According to HSE06 ΔSCF on r2SCAN+rVV10 geometries, a surface Ti atom (bonded to 5 O, and to F of the adsorbate; 1.6 Å below the adsorbate-free surface's top heavy atom; one of 3 alike) beside intact adsorbed HfF4 on hydroxylated anatase TiO2(001), with 4.7 terminal OH per nm² (coverage 0.78 per nm²) (remark: its lab check passed, but had no case like this; the real surface's full reconstruction is left out; its calibration, in a metal, may not carry over; less sure for a transition metal in a compound) has a Ti 2p3/2 core ionization energy (relative to the vacuum level of the surface with no adsorbate, calibrated using one experimental peak) of 463.86 eV.